Crystal; Symmetry; Method; Remark; Formation energy referenced to the I41/a phases of KTcO4 and RbTcO4 [meV per atom]
RbKTc2O8; I-4; WC; doubtful: it includes the strain energy of another functional's geometry; 1.722